Simulation summary

## HfCuGe (space group Pnma), (010) surface
PET-MAD, on structures that it relaxed and DFT didn't results
remark: on (010), with the saddle 0.83 eV below the gas
dissociative adsorption barrier of gas-phase CO (MLIP, on MLIP-relaxed structures): 0.00 eV